Simulation summary

| Compound | Symmetry | System | Functional | Remark | Result |
|---|---|---|---|---|---|
| In9Cu11 | P2/m | - | r2SCAN+SOC | - | density of electronic states g(E) within roughly 0.4 eV on either side of the Fermi level 0.243 states/eV per atom |
| AuPtCa2 | Amm2 | lanthanum incorporated on the calcium sublattice (La_Ca) (next to 4 Au and 3 Pt), on 1 of 12 sublattice sites | r2SCAN-L | - | density of electronic states g(E) within roughly 0.4 eV on either side of the Fermi level 0.412 states/eV per atom |
| Al4Au3MgCa2 | C222 | tin incorporated on the aluminum sublattice (Sn_Al) (site 3 of 3), on 1 of 12 sublattice sites | hybrid DFT (HSE06) | - | density of electronic states g(E) within roughly 0.4 eV on either side of the Fermi level 0.424 states/eV per atom |
| CuSr2Ba | R3m | neutral strontium antisite on the barium site (Sr_Ba), 28-atom simulation cell | SOGGA11 | - | density of electronic states g(E) within roughly 0.4 eV on either side of the Fermi level 1.118 states/eV per atom |
| Al2Pd5Pu | C2/m | scandium incorporated on the plutonium sublattice (Sc_Pu), on 1 of 4 sublattice sites | DFT (LDA) | doubtful | density of electronic states g(E) within roughly 0.4 eV on either side of the Fermi level 1.026 states/eV per atom; spin polarization near E_F 73.07 %; total spin moment per cell 14.82 μB; maximum spin magnetic moment on a single atom 4.659 μB |
| Zn4Pd5Ta | P4/mmm | neutral zinc-site vacancy (V_Zn) (site 1 of 2), 40-atom simulation cell | hybrid DFT (HSE06) | - | density of electronic states g(E) within roughly 0.4 eV on either side of the Fermi level 0.277 states/eV per atom |
| CuNiZr4 | P4/mcc | - | DFT (r2SCAN) | - | density of electronic states g(E) within roughly 0.4 eV on either side of the Fermi level 1.119 states/eV per atom |
| MnFe8Co3Ni4 | P4mm | - | DFT (r2SCAN) | - | density of electronic states g(E) within roughly 0.4 eV on either side of the Fermi level 0.734 states/eV per atom; spin polarization near E_F -50.23 %; maximum spin magnetic moment on a single atom 2.914 μB |
| CoAuAgSn2 | P3m1 | - | DFT (r2SCAN) | - | density of electronic states g(E) within roughly 0.4 eV on either side of the Fermi level 0.390 states/eV per atom; spin polarization near E_F -23.22 %; maximum spin magnetic moment on a single atom 0.597 μB |
| WSi4C5 | R3m | - | r2SCAN+SOC | doubtful: the cell's symmetry or starting geometry may have kept it from a lower structure | density of electronic states g(E) within roughly 0.4 eV on either side of the Fermi level 0.229 states/eV per atom |
| ordered Sn0.25Ge0.75 | Cmcm | neutral tin-site vacancy (V_Sn), 32-atom simulation cell | rSCAN | - | density of electronic states g(E) within roughly 0.4 eV on either side of the Fermi level 0.154 states/eV per atom |
| NiHf6Si2 | P-62m | germanium incorporated on the silicon sublattice (Ge_Si), on 1 of 6 sublattice sites | SG4 | - | density of electronic states g(E) within roughly 0.4 eV on either side of the Fermi level 0.878 states/eV per atom |
| GaZn3Sr4 | Pmm2 | - | HSE12 | - | density of electronic states g(E) within roughly 0.4 eV on either side of the Fermi level 0.615 states/eV per atom |
| ordered Sn0.4Si0.2Ge0.4 | P1 | - | DFT (LDA) | doubtful: the average over energy may be far from the value at the Fermi level itself, and can even change the other way | density of electronic states g(E) within roughly 0.4 eV on either side of the Fermi level 0.069 states/eV per atom |
| Pt6MnMg5 | Immm | - | DFT (PBEsol) | - | density of electronic states g(E) within roughly 0.4 eV on either side of the Fermi level 0.273 states/eV per atom; spin polarization near E_F -0.71 %; isotropic shear modulus μ (Hill approximation) 67.34 GPa; polycrystalline Young's modulus (Hill) 174.9 GPa; maximum spin magnetic moment on a single atom 3.841 μB; VRH Poisson's ratio 0.299 |
| Sn3Pd4SrBa2 | P-4m2 | neutral barium-site vacancy (V_Ba), 30-atom simulation cell | hybrid DFT (HSE06) | - | density of electronic states g(E) within roughly 0.4 eV on either side of the Fermi level 0.447 states/eV per atom |
| Sn4AlAg3Sr2 | P-4m2 | neutral aluminum antisite on the tin site (Al_Sn) (site 3 of 3), 30-atom simulation cell | DFT (r2SCAN) | - | density of electronic states g(E) within roughly 0.4 eV on either side of the Fermi level 0.278 states/eV per atom |
| AuAg3Y6La2 | I4mm | - | SOGGA | - | density of electronic states g(E) within roughly 0.4 eV on either side of the Fermi level 1.061 states/eV per atom; E_mix (ref. LaY3Ag2 and LaY3Au2, both P4/mmm) -1.963 meV atom⁻¹ |
| MoTiS2Se2 | P3m1 | chlorine incorporated on the sulfur sublattice (Cl_S) (next to 3 Ti), on 1 of 8 sublattice sites | r2SCAN+D3(BJ) | - | density of electronic states g(E) within roughly 0.4 eV on either side of the Fermi level 0.322 states/eV per atom |
| NbMo2VS8 | Cm | neutral sulfur-site vacancy (v_S) (site 8 of 8), 24-atom simulation cell | HSE06+D3(BJ) | - | density of electronic states g(E) within roughly 0.4 eV on either side of the Fermi level 0.268 states/eV per atom |
| In2PtHf6 | P-62m | neutral indium-site vacancy (V_In), 27-atom simulation cell | hybrid DFT (HSE06) | - | density of electronic states g(E) within roughly 0.4 eV on either side of the Fermi level 0.615 states/eV per atom |
| Sn3PtBa | I4mm | neutral platinum antisite on the tin site (Pt_Sn) (9-fold site), 25-atom simulation cell | DFT (r2SCAN) | - | density of electronic states g(E) within roughly 0.4 eV on either side of the Fermi level 0.365 states/eV per atom |
| Al3Pd2IrY3 | P31m | - | SCAN+rVV10 | - | density of electronic states g(E) within roughly 0.4 eV on either side of the Fermi level 0.676 states/eV per atom |
| NiFe8Y3 | R-3m | neutral yttrium-site vacancy (V_Y) (16-fold site), 36-atom simulation cell | DFT (r2SCAN) | - | density of electronic states g(E) within roughly 0.4 eV on either side of the Fermi level 0.744 states/eV per atom; spin polarization near E_F -54.80 %; total spin moment per cell 57.71 μB; maximum spin magnetic moment on a single atom 2.798 μB |
| Nb3CoS6 | P6322 | tin incorporated on the cobalt sublattice (Sn_Co), on 1 of 4 sublattice sites | r2SCAN+rVV10 | - | density of electronic states g(E) within roughly 0.4 eV on either side of the Fermi level 0.364 states/eV per atom |
| Si8C7Ge | Pmm2 | neutral Si vacancy (site 4 of 6), 32-atom cell | PBEsol+D3(BJ)-ATM | - | density of electronic states g(E) within roughly 0.4 eV on either side of the Fermi level 0.163 states/eV per atom |
| Zn2CdSeTe2 | C222 | neutral selenium antisite on the tellurium site (Se_Te), 24-atom simulation cell | DFT (PBEsol) | - | density of electronic states g(E) within roughly 0.4 eV on either side of the Fermi level 0.051 states/eV per atom |
| CdSn2Te3 | Fmmm | - | OFR2 | - | density of electronic states g(E) within roughly 0.4 eV on either side of the Fermi level 0.220 states/eV per atom |
| Cu4Ti3Si2 | P-62m | neutral titanium-site vacancy (V_Ti), 27-atom simulation cell | vdW-DF-cx | - | density of electronic states g(E) within roughly 0.4 eV on either side of the Fermi level 0.578 states/eV per atom |
| InIr4Ti3 | P4/mmm | cadmium incorporated on the indium sublattice (Cd_In), on 1 of 4 sublattice sites | HSEsol | - | density of electronic states g(E) within roughly 0.4 eV on either side of the Fermi level 0.376 states/eV per atom |
| NbIr | P4/mmm | Pd substituting for Ir, 1 in 16 | rMGGAC | - | density of electronic states g(E) within roughly 0.4 eV on either side of the Fermi level 0.753 states/eV per atom |
| Al2InTi3 | P4/mmm | niobium incorporated on the titanium sublattice (Nb_Ti) (next to 8 Al and 4 Ti), on 1 of 12 sublattice sites | DFT (r2SCAN) | - | density of electronic states g(E) within roughly 0.4 eV on either side of the Fermi level 0.742 states/eV per atom |